{"formula": "FeIn3Zr2", "sg": "P63/mmc, hexagonal", "case": "on the lattice of Zr2FeAl3", "xc": "SOGGA11", "magnetic moment [μ_B/atom]": 0.10}
{"formula": "Co3Pt2Rh3", "sg": "Pmm2, orthorhombic", "case": "on the lattice of Fe3Co3Pt2", "xc": "SOGGA", "magnetic moment [μ_B/atom]": 0.93}
{"formula": "cubic Laves phase Co2Y", "case": "-1.6% biaxial strain in the (111) plane", "observed": "unstrained Co2Y (amorphous): saturation moment per atom = 1.07 μB (approximate, moment per Co atom)", "xc": "mBEEF", "magnetic moment [μ_B/atom]": 0.60}
{"formula": "Fe2P2O7", "sg": "C2/m", "case": "+1% uniaxial strain along [010], other dimensions held", "xc": "r2SCAN", "magnetic moment [μ_B/atom]": 0.73}
{"formula": "Au2V", "sg": "Cmcm, orthorhombic", "case": "-0.5% biaxial strain in the (001) plane", "xc": "HSE06", "magnetic moment [μ_B/atom]": 0.00}
{"formula": "Mn2Cu3Al", "sg": "P4mm", "xc": "PBEsol", "magnetic moment [μ_B/atom]": 1.00}
{"formula": "CrAu4", "sg": "I4/m", "case": "spins up-up-down", "xc": "LDA (VWN)", "magnetic moment [μ_B/atom]": 0.24}
{"formula": "CoCu2Ni3", "sg": "P3m1, trigonal", "case": "-1.2% uniaxial strain along [11-20]", "xc": "r2SCAN", "magnetic moment [μ_B/atom]": 0.60}
{"formula": "BCCo2Rh2Y4", "sg": "I4/mmm, tetragonal", "xc": "TM", "magnetic moment [μ_B/atom]": 0.18}
{"formula": "AgInMnTe2", "sg": "I-4m2, tetragonal", "xc": "PBEsol", "magnetic moment [μ_B/atom]": 0.00}
{"formula": "Co4NbW", "sg": "F-43m, cubic", "xc": "r2SCAN", "magnetic moment [μ_B/atom]": 1.24}
{"formula": "Ba2MnS3", "sg": "Pnma, orthorhombic", "case": "on the lattice of Ba2ZnS3", "xc": "PBEsol", "magnetic moment [μ_B/atom]": 0.83}
{"formula": "FeB-type MnB", "sg": "Pnma", "observed": "saturation moment per atom = 0.96 μB (extrapolated to 0 K)", "xc": "r2SCAN", "magnetic moment [μ_B/atom]": 1.04}
{"formula": "C8Cr3Hf2Ta3", "sg": "P2/m, monoclinic", "case": "+4.5% uniaxial strain along [001]", "xc": "HSE06", "magnetic moment [μ_B/atom]": 0.46}
{"formula": "CoN3Sr3", "sg": "Cmcm, orthorhombic", "xc": "PBEsol", "magnetic moment [μ_B/atom]": 0.00}
{"formula": "Fe2NiSn", "sg": "P4/mmm, tetragonal", "case": "on the lattice of Ir2NiSn", "xc": "HISS", "magnetic moment [μ_B/atom]": 1.60}
{"formula": "Co3CrV4", "sg": "P4/mmm, tetragonal", "case": "-2% biaxial strain in the (001) plane", "xc": "PBEsol", "magnetic moment [μ_B/atom]": 0.55}
{"formula": "BFe5Pb2", "sg": "I4/mcm, tetragonal", "xc": "LDA", "magnetic moment [μ_B/atom]": 1.43}
{"formula": "C2MnY", "sg": "Cmcm, orthorhombic", "case": "spins up-down-up-down", "xc": "r2SCAN", "magnetic moment [μ_B/atom]": 0.00}
{"formula": "BaCrS2", "sg": "P4/nmm", "case": "spins parallel", "xc": "r2SCAN", "magnetic moment [μ_B/atom]": 1.00}
{"formula": "CoNiSi2", "sg": "P21/m", "xc": "HSE06", "magnetic moment [μ_B/atom]": 0.15}
{"formula": "TaMnPd6", "sg": "P4/mmm", "case": "at 10 GPa", "xc": "OFR2", "magnetic moment [μ_B/atom]": 0.57}
{"formula": "ordered PbMnS0.5Te1.5", "sg": "C2/m, monoclinic", "case": "on the lattice of Pb2Cd2STe3", "xc": "SOGGA", "magnetic moment [μ_B/atom]": 1.25}
{"formula": "Bi2CaFeO6", "sg": "R3, rhombohedral", "xc": "LAK", "magnetic moment [μ_B/atom]": 0.20}